Computed values

SiO2 on 4H-SiC(0001) and (000-1), Si atom (bonded to 3 C at 1.94 to 1.96 Å and 1 Si at 2.59 Å; 1.6 Å from the defect's centre; 0.5 Å into the 4H-SiC from the interface at the Si face (0001) of 4H-SiC) at an O vacancy with added F (charge -1; 0.8 Å into the amorphous SiO2 from the interface at the Si face (0001) of 4H-SiC) in a stack
functional: HSE06 hybrid DFT
remark: one small model of the interface; the passivant doesn't stay bonded at the defect
ground-state intrinsic atomic orbital (IAO) charge on the silicon atom: 0.79 e

Si3N4 on the polar faces of GaN, Si atom (bonded to 3 N at 1.75 to 1.83 Å and 1 Si at 2.57 Å; 1.3 Å from the defect's centre; 3.3 Å into the amorphous Si3N4 from the interface at the N face (000-1) of GaN) at an N vacancy (charge +1; 4.0 Å into the amorphous Si3N4 from the interface at the N face (000-1) of GaN) in a stack
functional: HSE06 hybrid DFT
remark: one small model of the interface
ground-state intrinsic atomic orbital (IAO) charge on the silicon atom: 0.92 e